Ga3Pt8Ge [No. 6] by DFT (r2SCAN) => germanium electric field gradient (Vzz) 5.24 ×10²¹ V/m², quadrupole asymmetry parameter for germanium 0.53, modulus of the germanium nuclear quadrupole coupling e²Qq/h 24.8 MHz, highest pure quadrupole resonance frequency of germanium 4.04 MHz
Cu4AlSi [Cmcm] by DFT (r2SCAN) => aluminum electric field gradient (Vzz) -2.29 ×10²¹ V/m², quadrupole asymmetry parameter for aluminum 0.04, modulus of the aluminum nuclear quadrupole coupling e²Qq/h 8.12 MHz, highest pure quadrupole resonance frequency of aluminum 2.44 MHz, silicon electric field gradient (Vzz) 2.14 ×10²¹ V/m², quadrupole asymmetry parameter for silicon 0.59
SrZnIn3 [Cmcm] by DFT (r2SCAN) => strontium electric field gradient (Vzz) 2.08 ×10²¹ V/m², quadrupole asymmetry parameter for strontium 0.07, modulus of the strontium nuclear quadrupole coupling e²Qq/h 15.3 MHz, highest pure quadrupole resonance frequency of strontium 2.55 MHz, zinc electric field gradient (Vzz) -2.52 ×10²¹ V/m², quadrupole asymmetry parameter for zinc 0.03
Ra2Fe2OSe2F2 [I4/mmm] by DFT (r2SCAN) => radium electric field gradient (Vzz) -10.5 ×10²¹ V/m², quadrupole asymmetry parameter for radium 0.02, iron electric field gradient (Vzz) 10.8 ×10²¹ V/m², quadrupole asymmetry parameter for iron 0.01, oxygen electric field gradient (Vzz) -5.42 ×10²¹ V/m², quadrupole asymmetry parameter for oxygen 0.05
Ba2LaSbO6 [Fm-3m] by DFT (r2SCAN) => barium electric field gradient (Vzz) 0.00 ×10²¹ V/m², lanthanum electric field gradient (Vzz) 0.00 ×10²¹ V/m², antimony electric field gradient (Vzz) 0.00 ×10²¹ V/m², oxygen electric field gradient (Vzz) 5.38 ×10²¹ V/m², quadrupole asymmetry parameter for oxygen 0.00, modulus of the oxygen nuclear quadrupole coupling e²Qq/h 3.33 MHz
In2SbAs [No. 122] by r2SCAN+rVV10 => indium electric field gradient (Vzz) -0.91 ×10²¹ V/m², quadrupole asymmetry parameter for indium 0.47, modulus of the indium nuclear quadrupole coupling e²Qq/h 16.9 MHz, highest pure quadrupole resonance frequency of indium 2.77 MHz, antimony electric field gradient (Vzz) -1.33 ×10²¹ V/m², quadrupole asymmetry parameter for antimony 0.00
ScRu2Be2 [P4/mbm] by DFT (r2SCAN) => scandium electric field gradient (Vzz) 1.15 ×10²¹ V/m², quadrupole asymmetry parameter for scandium 0.00, modulus of the scandium nuclear quadrupole coupling e²Qq/h 6.12 MHz, highest pure quadrupole resonance frequency of scandium 1.31 MHz, ruthenium electric field gradient (Vzz) -8.08 ×10²¹ V/m², quadrupole asymmetry parameter for ruthenium 0.55
MgIn8Ga2 [Cmmm] by DFT (r2SCAN) => magnesium electric field gradient (Vzz) -0.23 ×10²¹ V/m², quadrupole asymmetry parameter for magnesium 0.86, modulus of the magnesium nuclear quadrupole coupling e²Qq/h 1.10 MHz, highest pure quadrupole resonance frequency of magnesium 0.298 MHz, gallium electric field gradient (Vzz) -1.22 ×10²¹ V/m², quadrupole asymmetry parameter for gallium 0.23
AlIr2La2 [No. 64] by DFT (r2SCAN) => lanthanum electric field gradient (Vzz) -9.71 ×10²¹ V/m², quadrupole asymmetry parameter for lanthanum 0.25, modulus of the lanthanum nuclear quadrupole coupling e²Qq/h 48.4 MHz, highest pure quadrupole resonance frequency of lanthanum 10.3 MHz, aluminum electric field gradient (Vzz) 4.20 ×10²¹ V/m², quadrupole asymmetry parameter for aluminum 0.50
Sc6PdZn3 [P21/m] by DFT (r2SCAN) => palladium electric field gradient (Vzz) -3.07 ×10²¹ V/m², quadrupole asymmetry parameter for palladium 0.94, modulus of the palladium nuclear quadrupole coupling e²Qq/h 48.9 MHz, highest pure quadrupole resonance frequency of palladium 13.1 MHz
Mn2MgS4 [No. 74] by DFT (r2SCAN) => magnesium electric field gradient (Vzz) -0.32 ×10²¹ V/m², quadrupole asymmetry parameter for magnesium 0.32, modulus of the magnesium nuclear quadrupole coupling e²Qq/h 1.55 MHz, highest pure quadrupole resonance frequency of magnesium 0.457 MHz
BiAgGe2O6 [No. 15] by DFT (r2SCAN) => silver electric field gradient (Vzz) -14.2 ×10²¹ V/m², quadrupole asymmetry parameter for silver 0.40, bismuth electric field gradient (Vzz) 8.61 ×10²¹ V/m², quadrupole asymmetry parameter for bismuth 0.51, modulus of the bismuth nuclear quadrupole coupling e²Qq/h 87.9 MHz, highest pure quadrupole resonance frequency of bismuth 14.3 MHz
Sc2SiO7C [No. 2] by DFT (r2SCAN) => silicon electric field gradient (Vzz) 1.78 ×10²¹ V/m², quadrupole asymmetry parameter for silicon 0.64, carbon electric field gradient (Vzz) 3.08 ×10²¹ V/m², quadrupole asymmetry parameter for carbon 0.18
Zn4CoSc5 [No. 123] by DFT (r2SCAN) => cobalt electric field gradient (Vzz) 0.28 ×10²¹ V/m², quadrupole asymmetry parameter for cobalt 0.00, modulus of the cobalt nuclear quadrupole coupling e²Qq/h 2.80 MHz, highest pure quadrupole resonance frequency of cobalt 0.599 MHz
OsOBrCl [No. 44] by r2SCAN+rVV10 => oxygen electric field gradient (Vzz) 2.84 ×10²¹ V/m², quadrupole asymmetry parameter for oxygen 0.07, modulus of the oxygen nuclear quadrupole coupling e²Qq/h 1.76 MHz, highest pure quadrupole resonance frequency of oxygen 0.526 MHz, bromine electric field gradient (Vzz) -45.9 ×10²¹ V/m², quadrupole asymmetry parameter for bromine 0.33
MgRuO4 [P21/c] by DFT (r2SCAN) => magnesium electric field gradient (Vzz) 0.96 ×10²¹ V/m², quadrupole asymmetry parameter for magnesium 0.85, modulus of the magnesium nuclear quadrupole coupling e²Qq/h 4.60 MHz, highest pure quadrupole resonance frequency of magnesium 1.25 MHz, ruthenium electric field gradient (Vzz) 13.2 ×10²¹ V/m², quadrupole asymmetry parameter for ruthenium 0.83
NbOI3 [C2] by r2SCAN+rVV10 => niobium electric field gradient (Vzz) -22.0 ×10²¹ V/m², quadrupole asymmetry parameter for niobium 0.16, modulus of the niobium nuclear quadrupole coupling e²Qq/h 170 MHz, highest pure quadrupole resonance frequency of niobium 28.3 MHz, oxygen electric field gradient (Vzz) -1.96 ×10²¹ V/m², quadrupole asymmetry parameter for oxygen 0.24
Al2Ir2MnCrTi2 [No. 115] by DFT (r2SCAN) => titanium electric field gradient (Vzz) -1.87 ×10²¹ V/m², quadrupole asymmetry parameter for titanium 0.92, modulus of the titanium nuclear quadrupole coupling e²Qq/h 11.1 MHz, highest pure quadrupole resonance frequency of titanium 2.17 MHz, chromium electric field gradient (Vzz) 1.63 ×10²¹ V/m², quadrupole asymmetry parameter for chromium 0.07
ZrFeB4 [Cmmm] by DFT (r2SCAN) => zirconium electric field gradient (Vzz) -1.25 ×10²¹ V/m², quadrupole asymmetry parameter for zirconium 0.61, modulus of the zirconium nuclear quadrupole coupling e²Qq/h 5.33 MHz, highest pure quadrupole resonance frequency of zirconium 1.50 MHz, iron electric field gradient (Vzz) -0.58 ×10²¹ V/m², quadrupole asymmetry parameter for iron 0.80
SrPt3Ga4 [P4/mmm] by DFT (r2SCAN) => strontium electric field gradient (Vzz) 5.73 ×10²¹ V/m², quadrupole asymmetry parameter for strontium 0.00, modulus of the strontium nuclear quadrupole coupling e²Qq/h 42.3 MHz, highest pure quadrupole resonance frequency of strontium 7.04 MHz, gallium electric field gradient (Vzz) -1.37 ×10²¹ V/m², quadrupole asymmetry parameter for gallium 0.28
CuCoAlO4 [P41] by r2SCAN+U => copper electric field gradient (Vzz) -25.9 ×10²¹ V/m², quadrupole asymmetry parameter for copper 0.59, modulus of the copper nuclear quadrupole coupling e²Qq/h 138 MHz, highest pure quadrupole resonance frequency of copper 72.8 MHz, cobalt electric field gradient (Vzz) 0.96 ×10²¹ V/m², quadrupole asymmetry parameter for cobalt 0.96
Sr2AgSn8 [P4/mmm] by DFT (r2SCAN) => strontium electric field gradient (Vzz) -0.45 ×10²¹ V/m², quadrupole asymmetry parameter for strontium 0.00, modulus of the strontium nuclear quadrupole coupling e²Qq/h 3.29 MHz, highest pure quadrupole resonance frequency of strontium 0.549 MHz
ScInSnF6 [P3m1] by r2SCAN+rVV10 => scandium electric field gradient (Vzz) 2.89 ×10²¹ V/m², quadrupole asymmetry parameter for scandium 0.00, modulus of the scandium nuclear quadrupole coupling e²Qq/h 15.4 MHz, highest pure quadrupole resonance frequency of scandium 3.29 MHz, indium electric field gradient (Vzz) -7.44 ×10²¹ V/m², quadrupole asymmetry parameter for indium 0.00
ZnRu2MgY4 [No. 166] by DFT (r2SCAN) => magnesium electric field gradient (Vzz) -0.26 ×10²¹ V/m², quadrupole asymmetry parameter for magnesium 0.00, modulus of the magnesium nuclear quadrupole coupling e²Qq/h 1.23 MHz, highest pure quadrupole resonance frequency of magnesium 0.369 MHz, ruthenium electric field gradient (Vzz) -0.56 ×10²¹ V/m², quadrupole asymmetry parameter for ruthenium 0.00
Bi2VHf4 [No. 140] by DFT (r2SCAN) => hafnium electric field gradient (Vzz) 8.88 ×10²¹ V/m², quadrupole asymmetry parameter for hafnium 0.57, modulus of the hafnium nuclear quadrupole coupling e²Qq/h 723 MHz, highest pure quadrupole resonance frequency of hafnium 150 MHz, vanadium electric field gradient (Vzz) -2.19 ×10²¹ V/m², quadrupole asymmetry parameter for vanadium 0.00
Hg4GeS6 [Cc] by r2SCAN+rVV10 => germanium electric field gradient (Vzz) -2.32 ×10²¹ V/m², quadrupole asymmetry parameter for germanium 0.96, modulus of the germanium nuclear quadrupole coupling e²Qq/h 11.0 MHz, highest pure quadrupole resonance frequency of germanium 1.68 MHz
Au3Ir2Hf3 [No. 189] by DFT (r2SCAN) => hafnium electric field gradient (Vzz) 23.2 ×10²¹ V/m², quadrupole asymmetry parameter for hafnium 0.27, modulus of the hafnium nuclear quadrupole coupling e²Qq/h 1889 MHz, highest pure quadrupole resonance frequency of hafnium 402 MHz
Zn2AuTi3 [No. 123] by DFT (r2SCAN) => zinc electric field gradient (Vzz) -4.41 ×10²¹ V/m², quadrupole asymmetry parameter for zinc 0.00, modulus of the zinc nuclear quadrupole coupling e²Qq/h 13.0 MHz, highest pure quadrupole resonance frequency of zinc 3.90 MHz
BaSeO4 (barium selenate) [No. 88] by DFT (r2SCAN) => oxygen electric field gradient (Vzz) 17.3 ×10²¹ V/m², quadrupole asymmetry parameter for oxygen 0.06, modulus of the oxygen nuclear quadrupole coupling e²Qq/h 10.7 MHz, highest pure quadrupole resonance frequency of oxygen 3.20 MHz
Al2Cu2Ni2ZrHf [No. 115] by DFT (r2SCAN) => hafnium electric field gradient (Vzz) 1.28 ×10²¹ V/m², quadrupole asymmetry parameter for hafnium 0.00, modulus of the hafnium nuclear quadrupole coupling e²Qq/h 104 MHz, highest pure quadrupole resonance frequency of hafnium 22.4 MHz, zirconium electric field gradient (Vzz) -0.39 ×10²¹ V/m², quadrupole asymmetry parameter for zirconium 0.00
hcp argon [No. 194] by r2SCAN+rVV10 => argon electric field gradient (Vzz) 0.00 ×10²¹ V/m²
PtFe2MnN [No. 123] by DFT (r2SCAN) => manganese electric field gradient (Vzz) -2.94 ×10²¹ V/m², quadrupole asymmetry parameter for manganese 0.00, modulus of the manganese nuclear quadrupole coupling e²Qq/h 23.5 MHz, highest pure quadrupole resonance frequency of manganese 7.04 MHz, iron electric field gradient (Vzz) -5.18 ×10²¹ V/m², quadrupole asymmetry parameter for iron 0.54